crystal	case	functional	remark	result
α-cristobalite SiO2(101) surface with a coverage of 4.9 F/nm²	etch step (*O)2SiF2 + COF2(g) → (*O)SiF3 + *OCOF (COF2 breaking the Si-O back bond; once the site has reacted with 1 HF), A_cell = 1.63 nm²	HSE06-D3(BJ)//r²SCAN+rVV10 with a ωB97M-V cluster correction	r2SCAN+rVV10 missed its lab check on barriers	E_act (adsorbed reactants → TS) 2.05 eV; relative TS energy (separated reactants = 0) 1.83 eV; Ea (reverse) 1.90 eV; ΔE‡_overall (maximum of Ej − Ei with state j after state i) 2.05 eV
Si(100)-(2×1):Cl with one Cl on each dimer atom	etch step (*Ge)2(*SiCl)SiCl → the surface without it + SiCl2(g) (SiCl2 leaving, with its neighbour's Cl; Ge in place of two of the site's Si neighbours), 1.18 nm² slab cell	r²SCAN+rVV10	this method missed its lab check on barriers; for the first to leave a perfect terrace; the saddle may be that of another motion	ΔE‡ 4.73 eV; Ea,rev (from an intermediate) 0.99 eV; effective activation energy Ea,eff (largest uphill climb from any state to a later one, desorption included) 5.24 eV
bare Cu(110) surface	reaction SiMe3(NMe2) → SiMe3* + NMe2* (dissociative adsorption), in-plane supercell area 1.08 nm²	RPBE//r²SCAN+rVV10	r2SCAN+rVV10 missed its lab check on barriers; a lower path may exist	barrier height referenced to the adsorbed state 1.75 eV; saddle-point energy relative to the separated reactants 2.30 eV; energy barrier of the reverse step 1.45 eV; overall barrier height, largest energy difference between any state and a later, higher one 2.30 eV
otherwise H-covered 4H-SiC(000-1)	reaction SiCl2(g) + CH3* → CH2(SiHCl2)* (insertion in a surface bond) at a surface C atom, a neighbouring C bears H, 0.98 nm² cell	rev-vdW-DF2//r²SCAN+rVV10	not checked against measurements	barrier height referenced to the adsorbed state 1.83 eV; saddle-point energy relative to the separated reactants 1.51 eV; energy barrier of the reverse step 2.82 eV; overall barrier height, largest energy difference between any state and a later, higher one 1.83 eV
H-covered GaN(0001)-2×2 with N adatoms	reaction CH3(g) + H* → CH4(g) (abstraction by a radical) at a surface N adatom, 1.05 nm² cell	rev-vdW-DF2//r²SCAN+rVV10	r2SCAN+rVV10 missed its lab check on barriers; a higher saddle may lie on the way; an electron probably moves on adsorption; the barrier may be largely the molecule's release from another site; the surface has already gained unpaired spins	barrier height referenced to the adsorbed state 1.08 eV
Si0.5Ge0.5(100), with OH on each dimer's Si and H on its Ge, on alternate sides of the row	reaction Ge-H* + aniline → Ge-NHPh* + H2, in-plane cell area 1.22 nm²	HSE06-D3(BJ)//r²SCAN+rVV10	r2SCAN+rVV10 missed its lab check on barriers; one random arrangement of the alloy	surface reaction barrier starting from the adsorbed state 1.75 eV; ETS − E(separated reactants) 0.92 eV
0.50 ML O/Mo(110) in the (2×1) phase (3-fold hollow sites)	reaction aniline → C6H6N* + H* (by C-H scission, on the surface's metal atoms), in-plane cell area 1.12 nm²	optB88-vdW//r²SCAN+rVV10	r2SCAN+rVV10 missed its lab check on barriers	surface reaction barrier starting from the adsorbed state 1.29 eV; ETS − E(separated reactants) -0.06 eV
pristine Ru(0001)	reaction C5HF6O2* + H2O → Hhfac + OH* at a full inhibitor layer of hexafluoroacetylacetone (enol) (bound by Hhfac → C5HO2F6* + ½ H2; 2.5 per nm²), in-plane cell area 1.57 nm²	optB88-vdW//r²SCAN+rVV10	r2SCAN+rVV10 missed its lab check on layers' densities and losses; includes a rearrangement of the surface	surface reaction barrier starting from the adsorbed state 0.76 eV
Si2N2O (amorphous)	reaction Si-N + H2 → Si-H + H-N of one molecule with one Si-N bond, via the lowest-energy TS located among the bonds studied	r²SCAN on r²SCAN+rVV10 geometries	barely checked against measurements; a learned potential made the glass; probably about 0.2 eV too low, to judge by coupled cluster on molecules	barrier height from the molecule's lowest-energy configuration adjacent to the bond 0.54 eV
β-phase Si3N4(0001) with mixed surface termination, 6.0 NH2 plus 6.0 NH per nm²	etch step (*N)2SiF2 + H2O(g) → (*N)SiF2(OH) + *NH (H2O breaking the Si-N back bond; once the site has reacted with 1 HF; the site also has a dative bond to *NH2), 1.50 nm² slab cell	RPBE//r²SCAN+rVV10	r2SCAN+rVV10 missed its lab check on barriers; a higher saddle may lie on the way	E(TS) − E(adsorbed state) 1.35 eV; transition-state energy vs. reactants at infinite separation 1.20 eV; Eb,rev 1.31 eV
a-Al2O3 with a surface OH coverage of 7.2 per nm²	reaction pyrrole → NC4H4* + H* (by N-H scission), in-plane cell area 1.11 nm²	rev-vdW-DF2//r²SCAN+rVV10	r2SCAN+rVV10 missed its lab check on barriers; includes a surface proton's move; one patch of a glass that a learned potential made; the slab has a lower form	surface reaction barrier starting from the adsorbed state 1.42 eV
clean Ge(001)-(2×1) under −3.0% biaxial strain	reaction Ge2H6(g) → GeH3* + GeH3* (dissociative adsorption; the two halves go to facing atoms of two dimer rows) at whichever two nearby dimer atoms give the lowest path (bare Ge and bare Ge), in-plane supercell area 2.41 nm²	rev-vdW-DF2//r²SCAN+rVV10	r2SCAN+rVV10 missed its lab check on barriers	barrier height referenced to the adsorbed state 0.65 eV; saddle-point energy relative to the separated reactants 0.16 eV; energy barrier of the reverse step 1.31 eV; overall barrier height, largest energy difference between any state and a later, higher one 0.65 eV
bare TiN(100) surface	reaction Ru(EtCp)(dmpd) → C14H19Ru* + H* (by C-H scission, on the surface's metal atoms; Ru(EtCp)(dmpd) = (2,4-dimethylpentadienyl)(ethylcyclopentadienyl)ruthenium), in-plane cell area 1.16 nm²	RPBE//r²SCAN+rVV10	r2SCAN+rVV10 missed its lab check on barriers; its electronic state is in doubt	surface reaction barrier starting from the adsorbed state 1.87 eV; ETS − E(separated reactants) 2.44 eV
a-HfF4	ligand transfer F* + Hhfac → hfac* + HF, which hands hfac to a top Hf atom (originally bonded to 6 F), 1.39 nm² slab cell	ωB97M-V//r²SCAN+rVV10	r2SCAN+rVV10 missed its lab check on barriers; a lower path may exist; one site of one small amorphous model; the saddle may be that of another motion	E(TS) − E(adsorbed state) 1.42 eV; transition-state energy vs. reactants at infinite separation -0.05 eV; transition-state energy relative to the adsorbed products 0.02 eV
hydroxylated monoclinic ZrO2 (-111) surface with a bridging OH density of 4.5 nm⁻²	reaction O-H* + MoCl5 → O-MoCl4* + HCl at a full inhibitor layer of acetylacetone (enol) (bound by Hacac + OH* → C5H7O2* + H2O; 3.0 per nm²), in-plane cell area 1.33 nm²	r²SCAN+rVV10	not checked against measurements; an unconfirmed saddle; the adsorbed precursor is ionized, so this holds only at about one per cell	surface reaction barrier starting from the adsorbed state 1.86 eV
Cu2O(100) model of the Cu native oxide, with 5.6 bridging OH sites per nm²	reaction O-H* + MoCp2H2 → O-MoH2(C5H5)* + CpH (with that O pulled off the surface; MoCp2H2 = bis(cyclopentadienyl)dihydridomolybdenum), in-plane cell area 1.43 nm²	rev-vdW-DF2//r²SCAN+rVV10	r2SCAN+rVV10 missed its lab check on barriers	surface reaction barrier starting from the adsorbed state 1.87 eV; ETS − E(separated reactants) 1.01 eV
a-Ta2O5 with a surface OH coverage of 4.7 per nm²	reaction O-H* + Mo(NMe2)4 → O-Mo(NMe2)3* + HNMe2 (with further changes of bonds; Mo(NMe2)4 = tetrakis(dimethylamido)molybdenum), in-plane cell area 1.27 nm²	HSE06-D3(BJ)//r²SCAN+rVV10	r2SCAN+rVV10 missed its lab check on barriers; a spin crossing wasn't calculated; its electronic state is in doubt; one patch of a glass that a learned potential made; the path was followed in a higher electronic state; the slab has a lower form	surface reaction barrier starting from the adsorbed state 1.08 eV; ETS − E(separated reactants) -0.44 eV
bare β-Ga2O3(010)	ligand transfer O* + SOCl2 → O-SOCl* + Cl*, which hands Cl to a top Ga atom (originally bonded to 3 O), 1.37 nm² cell	HSE06-D3(BJ)//r²SCAN+rVV10	not checked against measurements; a barrierless path may exist; the surface is metastable, as it has a lower form	E(TS) − E(adsorbed state) 0.06 eV; transition-state energy vs. reactants at infinite separation -1.19 eV; Eb,rev 2.10 eV
pristine Pt(111) surface	etch step CH3Cl(g) → CH3 (on 1 Pt) + Cl (on 3 Pt) (CH3Cl breaking its C-Cl bond), 1.07 nm² slab cell	rev-vdW-DF2//r²SCAN+rVV10	not checked against measurements; its electronic state is in doubt	E(TS) − E(adsorbed state) 1.24 eV; transition-state energy vs. reactants at infinite separation 0.76 eV; Eb,rev 1.92 eV; maximum energy climb along the reaction path, from any state to a later one 1.24 eV
otherwise clean GaN(10-10), with one Al atom in the nearest like top site that isn't bonded to the site	reaction H* + H* → H2(g) (recombinative desorption) at two bonded surface atoms (Ga-H and N-H), in-plane supercell area 1.32 nm²	HSE06-D3(BJ)//r²SCAN+rVV10	r2SCAN+rVV10 missed its lab check on barriers	forward reaction barrier, Ea,fwd 2.53 eV; energy barrier of the reverse surface reaction, from adsorbed products 0.69 eV
bare Rh(111)	reaction OH* → O* + H* (ligand's decomposition on a metal; following H2O → OH* + H), 0.99 nm² cell	rev-vdW-DF2//r²SCAN+rVV10	its electronic state is in doubt; r2SCAN+rVV10's magnetism here may be an artefact	forward reaction barrier, Ea,fwd 1.03 eV; energy barrier of the reverse step 1.25 eV
Ir(111), with a quarter layer of O in fcc hollows (2×2)	etch step HBr(g) → Br (on 1 Ir) + H (on 1 O) (HBr splitting its H-Br bond, starting over Ir and O), 1.02 nm² slab cell	r²SCAN+rVV10	not checked against measurements; no saddle was found	activation barrier from the start of the path 0.00 eV
W(110) with 8.0×10¹⁴ cm⁻² F adsorbed on the terrace	etch step *WO2 + *F → WO2F(g) (the W is an adatom, and takes F from the terrace), 1.13 nm² slab cell	rev-vdW-DF2//r²SCAN+rVV10	not checked against measurements; a higher saddle may lie on the way	ΔE‡ 0.95 eV; transition-state energy relative to the adsorbed products 0.98 eV
OH-terminated amorphous HfO2 (6.7 OH/nm²)	reaction O-H* + AlMe2(OiPr) → O-AlMe(OiPr)* + CH4 (first ligand exchange), in-plane supercell area 1.19 nm²	HSE06-D3(BJ)//r²SCAN+rVV10	r2SCAN+rVV10 missed its lab check on barriers; one patch of a glass that a learned potential made	barrier height referenced to the adsorbed state 0.92 eV; saddle-point energy relative to the separated reactants -1.75 eV; energy barrier of the reverse surface reaction, from adsorbed products 1.78 eV